Computed values

1. BaLa2ZnS5 (space group #140): DFT-r2SCAN quadrupole coupling size (La) 22.0 MHz, highest NQR line (La) 4.68 MHz, field gradient Vzz (Zn) -2.78 ×10²¹ V/m², field gradient's asymmetry (Zn) 0.00, quadrupole coupling size (Zn) 8.21 MHz, highest NQR line (Zn) 2.46 MHz
2. MnNi4Sb (space group #12): DFT-r2SCAN quadrupole coupling size (Sb) 60.6 MHz, highest NQR line (Sb) 16.8 MHz
3. Li2IBr (space group #156): r²SCAN+rVV10 quadrupole coupling size (Br) 21.7 MHz, highest NQR line (Br) 10.9 MHz
4. La2NiIr4Sn3 (space group P-4m2): DFT-r2SCAN quadrupole coupling size (Ni) 1.42 MHz, highest NQR line (Ni) 0.710 MHz